AlInTeO6 (P312, trigonal) by a calculation of effective masses (r2SCAN on HSE06's structure, without spin-orbit coupling) → average effective mass of holes 3.79 m₀, DOS effective mass of electrons mde 0.25 m₀, effective electron mass mn* in the direction of lowest mass 0.25 m₀, maximum directional electron effective mass 0.26 m₀, m*_DOS,h 15.06 m₀, lowest hole effective mass in any crystal direction 1.45 m₀
Pd2ZrLi (P4/mmm, tetragonal) by r²SCAN → formation energy from the elements -0.6 eV per atom
Sb2S6O21 (P-1) by r2SCAN+rVV10 → calculated density 3.35 g/cm³, energy above the convex hull of competing phases -11 meV atom⁻¹, E_coh per atom 4.23 eV per atom
ThGeTe4 (Cmc21, orthorhombic) by the Wannier-Mott model (on r2SCAN's masses and permittivity) → Wannier exciton Bohr radius aX 26.4 Å, excitonic binding energy EB from the Mott–Wannier model 0.025 eV
PbCsAsO4 (C2, monoclinic) by r²SCAN → computed direct band gap 4.06 eV
chromous sulfide (P63/mmc, hexagonal) by r²SCAN → formation energy from the elements -0.9 eV per atom [observed: CrS (α): formation enthalpy = -155.65 kJ/mol, or -0.80658 eV/atom (298 K)]
AlLuF6 (R-3, rhombohedral) by r2SCAN+rVV10 → calculated density 5.09 g/cm³, energy above the convex hull of competing phases 51 meV atom⁻¹, E_coh per atom 5.84 eV per atom
LiInBi2 (P4/mmm) by r2SCAN+rVV10 → calculated density 8.43 g/cm³, E_coh per atom 2.48 eV per atom, DOS at EF 0.395 per eV per atom
SrLiH2F (P4/mmm, tetragonal) by r²SCAN → atomic volume 11 Å³ per atom
PbCuSr (P63/mmc, hexagonal) by PBEsol → calculated density 7.45 g/cm³, DOS at EF 1.01 per eV per atom
sodium orthotantalate (P2/c, monoclinic) by r²SCAN → atomic volume 12 Å³ per atom
Ta4MoTe2 (I4/mmm) by r2SCAN+rVV10 → magnetization M 0.0 μB/atom